Simulation summary

Crystal  Space group  System  Functional  Remark  Result
HfTlS2Cl  P21/m  [010] axis strained uniaxially by +3%  OFR2  -  energy relative to the unstrained cell 5.777 meV/atom; uniaxial stress, positive in tension 2.411 GPa
IrAsSe  P213  -  PBEsol  -  highest zone-centre vibration of the computed cell 277.5 cm⁻¹
VRbF3  Pm-3m  -  MS-PBEl  -  largest spin moment on one atom 2.700 μB
L10 titanium aluminide  -  -  r2SCAN  without LO-TO splitting  highest zone-center phonon frequency 317 cm⁻¹